| crystal | system | functional | remark | molecular adsorption energy (negative if bound) [eV] |
|---|---|---|---|---|
| amorphous SiO2 surface with an OH density of 4.1 nm⁻² | tetraisopropoxohafnium adsorbed on a full inhibitor layer of (dimethylamino)trimethylsilane (bound by SiMe3(NMe2) + H* → SiC3H9* + C2H7N; 2.8 per nm²), 1.45 nm² of surface per supercell | rev-vdW-DF2//r²SCAN+rVV10 | not checked against measurements; one patch of a glass that a learned potential made; the slab has a lower form | -0.77 |